Simulation summary

trigonal WKO3F in P321; DFT (r2SCAN); ρ: 5.18 g/cc; cohesive energy per atom: 5.59 eV per atom
Hf2MoSi2 in P4/mbm; DFT (r2SCAN); ρ: 10.19 g/cc; energy relative to competing phases: -25 meV atom⁻¹; cohesive energy per atom: 6.35 eV per atom; density of states at the Fermi level: 0.27 per eV per atom
rhombohedral DyGeSe3 in R-3; HSE06+D3; ρ: 6.10 g/cc; energy relative to competing phases: 64 meV atom⁻¹
orthorhombic Cs6C32Te9 in Pmm2; r²SCAN+rVV10; ρ: 3.90 g/cc; cohesive energy per atom: 6.08 eV per atom; density of states at the Fermi level: 0.102 per eV per atom
trigonal GaSiAsO6 in P312; DFT (r2SCAN); ρ: 5.55 g/cc; energy relative to competing phases: 76 meV atom⁻¹; cohesive energy per atom: 5.08 eV per atom
monoclinic Au4Nb2Ta7C6 in P2/m; DFT (r2SCAN); ρ: 14.55 g/cc; energy relative to competing phases: 21 meV atom⁻¹; cohesive energy per atom: 7.23 eV per atom; density of states at the Fermi level: 0.32 per eV per atom
monoclinic FeMnAs2 in P2_1/m, no spin; DFT (r2SCAN); ρ: 8.27 g/cc; cohesive energy per atom: 3.34 eV per atom; density of states at the Fermi level: 1.188 per eV per atom
orthorhombic Nd12NaTe14 in Pmma, no spin; r²SCAN+rVV10; ρ: 6.58 g/cc; density of states at the Fermi level: 0.466 per eV per atom
monoclinic InPd4Mn in P2_1/m; DFT (r2SCAN); ρ: 10.50 g/cc; energy relative to competing phases: 21 meV atom⁻¹; cohesive energy per atom: 4.17 eV per atom; density of states at the Fermi level: 0.38 per eV per atom
InAl3P4 in Pmc21; DFT (r2SCAN); ρ: 3.06 g/cc; cohesive energy per atom: 3.98 eV per atom
rhombohedral Na4CaScP3O12 in R3c; DFT (r2SCAN); ρ: 2.88 g/cc; energy relative to competing phases: 30 meV atom⁻¹; cohesive energy per atom: 5.36 eV per atom
hexagonal Nd2BI3Br6 in P6_3/mcm; DFT (r2SCAN); ρ: 3.84 g/cc; energy relative to competing phases: 28 meV atom⁻¹